Calculated properties

1. TaRu5Si4 (110) surface [#123], 4.1 Å thick: SOGGA calculated electronic band gap 0.0 eV
2. Ta3O7F [Cmmm], (010) surface, 16.0 Å film: DFT-LDA calculated electronic band gap 2.1 eV
3. Sc4Ir2Rh (0001) surface [#166], 21.9 Å thick: HSE06 hybrid DFT calculated electronic band gap 0.0 eV
4. ordered GaP0.5Sb0.5 [#12]: HSE06 hybrid DFT calculated electronic band gap 0.0 eV
5. CuIn2AsSe2 [I-4m2], (100) surface, 4.2 Å film: GAM calculated electronic band gap 0.6 eV
6. Sc3Cu (010) surface [#71], 7.1 Å thick: r2SCAN meta-GGA calculated electronic band gap 0.0 eV
7. Ir4Rh4Ni [#139]: r2SCAN+rVV10 calculated electronic band gap 0.0 eV
8. Ca2MgIn6, (10-10) film, about 11 Å thick (on the ordered crystal's own axes), with Al for the outermost In: HSE06 hybrid DFT calculated electronic band gap 0.0 eV
9. Hf3ZrCo4Ni4Zn4 [#215]: DFT-LDA calculated electronic band gap 0.0 eV
10. CaScMg4Cu4 [#2]: HSE06 hybrid DFT calculated electronic band gap 0.0 eV
11. BaCoGe [#129]: SOGGA calculated electronic band gap 0.0 eV
12. B1 ZnO: HSE03 calculated electronic band gap 2.4 eV; vs measured: ZnO (wurtzite, P63mc): band gap = 3.37 eV